Simulation summary

| compound | method | remark | result |
|---|---|---|---|
| amorphous Ga0.52In0.39Zn0.09O1.45 | r²SCAN | a learned potential made the glass | εs 13.909 |
| amorphous Hf0.65Ta0.25Zr0.1O2.125 | r2SCAN+rVV10 | a learned potential made the glass; this method failed its lab check; its conductivities tend to be low | kAF (T = 600 K) 0.976 W/(m K) |
| amorphous Hf0.87Ta0.13O2.065 | r2SCAN+rVV10 | a learned potential made the glass | harmonic specific heat at 100 K 0.116 kJ/(kg K); harmonic specific heat at 150 K 0.171 kJ/(kg K); harmonic specific heat at 200 K 0.215 kJ/(kg K); harmonic specific heat at 250 K 0.248 kJ/(kg K); harmonic specific heat at 300 K 0.272 kJ/(kg K); harmonic specific heat at 400 K 0.303 kJ/(kg K) |
| amorphous ZrAlYOxNy (Zr:Al:Y = 57:27:16, O:N = 90:10) | r2SCAN+rVV10 | a learned potential made the glass; this method failed its lab check; its conductivities tend to be low | Allen–Feldman thermal conductivity κAF at 300 K 1.03 W/(m K); thermal diffusivity α at 300 K 0.412 mm²/s |